Calculated properties

amorphous InGaZnO4, O atom (bonded to 3 Zn; to 1 In and 3 Zn without the defect; 3.65 Å from the defect) at an O vacancy (charge 0; the missing O was bonded to 1 In, 1 Ga and 2 Zn; nearest metals Ga at 1.8 Å, In at 2.3 Å, Zn at 2.5 Å, Zn at 2.5 Å and Zn at 3.2 Å); r2SCAN (remark: not checked against measurements; a learned potential made the glass; with the core hole its sign may differ); initial-state oxygen 1s core-electron binding energy minus its mean value in the film without defects: -0.66 eV; change in the atom's initial-state O 1s binding energy on introducing the defect: -0.57 eV